InGaZnO4 (amorphous, quench rate = 3 K/ps), Ga atom (bonded to 4 O; 3.28 Å from the defect) at interstitial H (charge +1; as a hydroxyl; nearest metals Zn at 2.3 Å, Ga at 2.4 Å, In at 2.5 Å, In at 2.8 Å and Zn at 3.0 Å) by LAK on r2SCAN geometries (remark: such values missed their lab check; a learned potential made the glass; includes a lasting rearrangement of the glass) => ⁷¹Ga quadrupole coupling C_Q (eQV_zz/h) -13.9 MHz